orthorhombic Sb2Se3 in Pnma, Cl on Se's site, on the 4c site with 3 Sb neighbours at a mean 2.76 Å / HSE06 hybrid DFT (remark: a lower state may be missing; this method missed its lab check) / max. stable charge state q 1 e / lowest stable net charge -1 e
ordered In<sub>0.25</sub>Al<sub>0.75</sub>P in P-43m, no. 215, Ni dopant on an Al site, ordered alloy, chemical potentials referenced to the elemental phases / r2SCAN with HSE06 band edges (remark: not checked against measurements) / formation energy (E<sub>F</sub> = E<sub>g</sub>/2) 2.25 eV / equilibrium charge state for a mid-gap Fermi level -1 e
amorphous multicomponent oxide with In, Ga and Zn cations in a mole ratio of 10:1:1, O atom (of a hydroxyl; neighbours In at 2.14 Å (which has 6 O), In at 2.25 Å (6 O), In at 2.30 Å (6 O); H at 0.989 Å; 0.99 Å from the defect) at interstitial H (charge +1; as a hydroxyl; nearest metals In at 2.4 Å, In at 2.6 Å, In at 2.7 Å, In at 2.8 Å and In at 3.1 Å) / r2SCAN meta-GGA (remark: not checked against measurements; a learned potential made the glass; without the cell's charged background, about 0.2 eV higher per unit of positive charge; with the core hole its sign may differ) / ΔE<sub>B</sub>(O 1s, initial state) with respect to the pristine-film O average 1.18 eV / O 1s binding energy shift in the initial-state approximation, relative to the same atom without the defect 1.21 eV
bixbyite In2O3 in Ia-3, Mg on In's site next to a vacancy of O, on the In site with 6 O neighbours at a mean 2.19 Å, net spin 1 μB at charge +2 and 0 μB at charge +1, in a metastable form at charge +1 / HSE06 hybrid DFT (remark: from an extrapolated curve; such barriers missed their lab check, and real ones can be far lower) / Marcus barrier for electron capture in charge state +2 0.39 eV
Os in P6<sub>3</sub>/mmc, no. 194, Ca_Os at the (0001) I2 stacking fault / RPBE on r2SCAN geometries (remark: not checked against measurements; the reference site may not be converged) / segregation energy at the site closest to the fault plane (negative = bound) -1.129 eV
HfSSe/SnS<sub>2</sub> heterobilayer (HfSSe on top, Se-Hf-S from the bottom) with the top layer slid 1/6 of the long cell diagonal from AbC CbA stacking, site labels read bottom to top with capitals for anions, layers strained to one common lattice, AbC AcB stacking at 1/3 / r2SCAN+rVV10 (remark: not checked against measurements) / energy measured from that of the AbC AcB stacking sequence 39.92 meV per unit cell / spacing of the atomic planes bounding the van der Waals gap 3.487 angstrom / out-of-plane potential difference (top minus bottom, in vacuum) 14.1 mV
CH3C(CH2)CH2 adsorbed on Al/Ru-terminated RuAl(110) / rev-vdW-DF2 (remark: this method missed its lab check) / reaction energy of formation from gaseous CH<sub>4</sub> and gaseous H<sub>2</sub> 2.20 eV
Hf-O bond cleavage in the Hf(OH)<sub>3</sub>-OTi(OH)<sub>3</sub> cluster model of doped or mixed HfO<sub>2</sub> by HCl in aqueous solution, with 3 extra explicit solvent waters and 1 molar etchant (already assembled), an alternative to the lowest-lying pathway found, new ligand first attaches to the metal center / r2SCAN-D4/SMD//B3LYP-D4 (remark: this method missed its lab check; the metal has fewer neighbors than in many solids, so may react far more easily than its film; the metal may hold too few waters; ωB97M-V's barriers on metals are below measured ones; forms with a further bridge, which can be much lower, were left out) / activation free energy at 25 °C (largest rise from the reactants or any earlier minimum) 67.4 kJ mol⁻¹